DFT results

At the HSE level, the (001) surface of SnP2O3Cl8 (P-1) (ending in half a plane of Cl over half a plane of Cl and P, from the bulk band edges) shows a VBM depth below vacuum of 7.91 eV.
At the HSE level, the (001) facet of La2Si3O9 (C2/m) (top layer a half-occupied layer of O, then 2 O and Si, from the bulk band edges) shows a VBM depth below vacuum of 7.77 eV.
At the r²SCAN level, the (110) facet of CsLiCdP2O7 (Pmc2_1) (top layer 2 Cs, then O, from the bulk band edges) shows a VBM depth below vacuum of 6.19 eV.
At the r²SCAN level, the (11-20) facet of wurtsalt ZnZrN2 (top layer ZnZrN2, then ZnZrN2, from the bulk band edges) shows a VBM depth below vacuum of 4.27 eV.
At the HSE level, the (110) facet of cubic LaAlO3 (top layer a half-occupied layer of O, then LaAlO, from the bulk band edges) shows a VBM depth below vacuum of 7.38 eV.
At the r²SCAN level, the (010) facet of La3SbO3 (C2/m) (top layer La3SbO3, then La3SbO3, from the bulk band edges) shows a VBM depth below vacuum of 2.62 eV.
At the r2SCAN+rVV10 level, the (011) facet of Ba3Al2P4 (Pnma) (top layer Ba, then P, from the bulk band edges) shows a VBM depth below vacuum of 2.95 eV.
At the r2SCAN+U level, the (011) facet of Pb2CrF7 (P2_1/c) (top layer F, then F, F, Cr, F, Pb and F, from the bulk band edges) shows a VBM depth below vacuum of 7.27 eV.
At the r²SCAN level, the (010) facet of cation-ordered orthorhombic ZnTiN2 (top layer ZnTiN2, then ZnTiN2, pattern: 2 of 2 that end so, from the bulk band edges) shows a VBM depth below vacuum of 4.79 eV.
At the r²SCAN level, the (100) facet of CaY2O4 (Pnma) (top layer a half-occupied layer of Ca, then O, O, Y, YO, O, O, YO, Y, O, O, 2 Ca and O, from the bulk band edges) shows a VBM depth below vacuum of 4.64 eV.
At the HSE level, the (001) facet of Cd4Te2SeS (I-42m) (top layer a half-occupied layer of Cd, then 2 Te, from the bulk band edges) shows a VBM depth below vacuum of 5.58 eV.
At the HSE level, the (010) facet of Ba2LaTaO6 (P2_1/c) (top layer O, then O and Ba2LaTaO2, from the bulk band edges) shows a VBM depth below vacuum of 6.42 eV.